DFT results

| Compound | Case | Functional | Remark | Result |
|---|---|---|---|---|
| a-InZnO (In:Zn = 1:5) | O atom (bonded to 3 Zn; to 4 Zn without the defect; 2.48 Å from the defect) at interstitial H (charge +1; as a hydroxyl; nearest metals Zn at 2.2 Å, Zn at 2.3 Å, Zn at 2.5 Å, Zn at 2.8 Å and Zn at 2.9 Å) | DFT (r2SCAN) | not checked against measurements; a learned potential made the glass; without the cell's charged background, about 0.2 eV higher per unit of positive charge; with the core hole its sign may differ | initial-state ΔBE(O 1s) vs. the O mean in the defect-free film -0.71 eV; initial-state chemical shift of the O 1s XPS binding energy from the same atom's defect-free value -0.09 eV |
| vapor-phase exchange reaction [Ir(acac)(CO)2] + AlH(CH3)2 → IrH(CO)2 + [Al(acac)(CH3)2] | acac: acetylacetonate | transition-state theory with Eckart tunneling on ωB97M-V//ωB97X-D3(BJ) | not checked against measurements; a lower saddle may exist; overstated, as the saddle lies below the reactants | log10 of the per-collision reaction probability at 100 °C in the high-pressure limit 0.0; log10 of the per-collision reaction probability at 200 °C in the high-pressure limit -0.4; log10 of the per-collision reaction probability at 300 °C in the high-pressure limit -1.2; log10 of the per-collision reaction probability at 400 °C in the high-pressure limit -1.9 |
| a Si vacancy near the interface of SiO2 on 4H-SiC(11-20) | 3.8 Å into the 4H-SiC from interface 1, at a site bonded to 4 C | hybrid DFT (HSE06) | one site in one model | net spin moment of the cell at charge -4 0.00 Bohr magnetons; shortest C-C distance across the vacancy in charge state -4 3.31 Å |
| Y/V co-doped tetragonal ZrO2 (P42/nmc) with 9.38% Y and 9.38% V on the cation sites | zero stress, one Zr26Y3V3O64 special quasirandom structure (SQS) | r²SCAN+rVV10 | this method missed its lab check; the polar phase is strongly distorted | ΔE relative to the polar Pca2_1 phase -45.7 meV per formula unit |